First-principles data

At the r2SCAN meta-GGA level, Sc6CrIr5 (Immm) shows a longest Ir–X distance (X = first-shell neighbor) of 2.820 Å.
According to MS-PBEl, ordered Mo0.125W0.875 (P4/mmm) has a cell volume per atom of 15.7 A^3/atom.
According to LDA (VWN), PbSnS2 (Amm2) (ε_biax = -1% in the (001) plane) has a theoretical minimum direct band gap of 0.716 eV.
According to SevenNet-0 (machine-learned potential), YCu2O4 (I4_1/a) (ε_biax = +3% in the (001) plane) has a cell volume per atom of 11.6 A^3/atom.
At the evGW@r2SCAN level, Ag2PbSiO4 (I-4) shows a theoretical minimum direct band gap of 2.785 eV.
At the r2SCAN meta-GGA level, Nb2PtAl3 (P6_3/mmc) (in the unit cell of Nb2NiAl3) shows a DOS near EF (about ±0.4 eV) of 0.360 states/eV per atom.
According to DFT-LDA, Ta4SnC2Se (P-6m2) has a DOS near EF (about ±0.2 eV) of 0.386 states/eV per atom.
According to HSE06 hybrid DFT, BaPd4O8 (R-3m) (in the unit cell of BaNi4O8) (remark: doubtful: the cells may differ in a second way, such as a distortion that only some of them made, so their differences needn't come from the stated change) has a DOS near EF (about ±0.4 eV) of 0.400 states/eV per atom.